Simulation summary

cubic IrRhZnSi in F-43m, neutral silicon on the iridium site (SiIr), 64-atom cell, chemical potentials of the pure elements
functional: DFT (r2SCAN)
remark: doubtful
defect formation energy: 2.87 eV

Sc6GeAs2Te3 in P-1, neutral As-on-Te antisite (site 2 of 2), 36-atom cell, from the pure elements
functional: hybrid DFT (HSE06)
remark: doubtful: it includes the strain energy of another functional's geometry
defect formation energy: -0.20 eV

Ba5Al5Si in P-6m2, neutral Ba vacancy (16-fold site), 44-atom cell, from the pure elements
functional: r2SCAN+D4+SOC
remark: doubtful
defect formation energy: 1.57 eV

hexagonal Sc$_3$Pd$_2$NiSn$_3$ in P-62m, neutral native scandium interstitial (Sc$_{\mathrm{i}}$), 27-atom cell, chemical potentials of the pure elements
functional: hybrid DFT (HSE06)
remark: doubtful: it includes the strain energy of another functional's geometry
defect formation energy: 3.83 eV

BaCaCuAl in R3m, neutral Cu vacancy, 28-atom cell, from the pure elements
functional: MACE-MPA-0 (machine-learned potential)
defect formation energy: 0.96 eV

Ta2VN3 in P-6m2, neutral V vacancy, 24-atom cell, from the pure elements
functional: mBEEF
remark: doubtful: it includes the strain energy of another functional's geometry
defect formation energy: 3.95 eV

Ba2Pd6AlB in C2/m, neutral H interstitial, 30-atom cell, from the pure elements
functional: DFT (PBEsol)
remark: doubtful: it relaxed to a cell whose proportions differ from the given one's by over 8%
defect formation energy: -0.10 eV

monoclinic In$_3$Ga$_4$AlSb$_8$ in Cm, neutral gallium vacancy (VGa) (site 1 of 4), 48-atom cell, chemical potentials of the pure elements
functional: PET-OMat-S+D3(BJ) (machine-learned potential)
defect formation energy: 1.93 eV

tetragonal Sr$_2$PdNi$_3$Sn$_4$ in P-4m2, neutral native tin interstitial (Sn$_{\mathrm{i}}$), 30-atom cell, chemical potentials of the pure elements
functional: optB88-vdW
remark: doubtful: it includes the strain energy of another functional's geometry
defect formation energy: 2.14 eV

tetragonal SrCaIr$_2$Si$_2$ in P4mm, neutral strontium vacancy (VSr), 24-atom cell, chemical potentials of the pure elements
functional: optB86b-vdW
remark: doubtful: it includes the strain energy of another functional's geometry
defect formation energy: 2.61 eV

trigonal Mg$_2$Zr$_4$CN in P-3m1, neutral nitrogen vacancy (VN), 32-atom cell, chemical potentials of the pure elements
functional: DFT (r2SCAN)
defect formation energy: 4.19 eV

tetragonal HfTi$_3$C$_2$N$_2$ in P4/mmm, neutral nitrogen vacancy (VN) (next to 2 Hf and 4 Ti), 32-atom cell, chemical potentials of the pure elements
functional: DFT-LDA
remark: doubtful: it includes the strain energy of another functional's geometry
defect formation energy: 4.27 eV

trigonal Pt$_5$SSe$_8$Te in P3m1, neutral platinum vacancy (VPt) (site 5 of 5), 45-atom cell, chemical potentials of the pure elements
functional: rev-vdW-DF2
remark: doubtful: it includes the strain energy of another functional's geometry
defect formation energy: 1.68 eV

monoclinic Hf$_5$ZrN$_4$O$_6$ in Cm, neutral hafnium vacancy (VHf) (site 4 of 5), 32-atom cell, chemical potentials of the pure elements
functional: hybrid DFT (HSE06)
remark: doubtful: it includes the strain energy of another functional's geometry
defect formation energy: 14.36 eV

tetragonal BaMg$_2$PtAu in I4mm, neutral carbon at an interstitial site (C$_{\mathrm{i}}$), 25-atom cell, chemical potentials of the pure elements
functional: r2SCAN+D3(BJ)-ATM
defect formation energy: 1.68 eV

tetragonal CsMnF$_4$ in P4/n, neutral manganese vacancy (VMn), 24-atom cell, chemical potentials of the pure elements
functional: DFT (r2SCAN)
remark: doubtful: the cell, or its vacuum, may be too small for this result
defect formation energy: 8.68 eV